r²SCAN predicts that BaSc2S3 in P-3m1 has a computed bandgap energy of 0.00 eV.

r²SCAN gives Au5ZnGa in Cmcm a bare Drude plasma energy of 6.64 eV, an unscreened plasma energy (minimum over polarisation directions) of 6.25 eV, a plasmonic quality factor −ε1/ε2 at 633 nm of 0.86, a solar absorptance of an opaque sample of 27 %, a fraction of daylight transmitted by a 10-nm-thick film of 26 % and a hyperbolic bandwidth of 0.00 eV.